{"compound": "gas-phase reaction RhCp(CO)(PEt3) → RhCp(PEt3) + CO", "method": "r²SCAN-D4//PBE0-D3(BJ)", "remark": "not checked against measurements; a ground state's spin is unsure", "ΔH_diss(298 K) of the bond [kJ mol⁻¹]": 278.2}